| Crystal | Case | Theory | Maximum C–W–P valence angle [degrees] |
|---|---|---|---|
| gaseous W(CO)4(PMe3) | name: tetracarbonyl(trimethylphosphine)tungsten | ωB97X-D3(BJ) | 180 |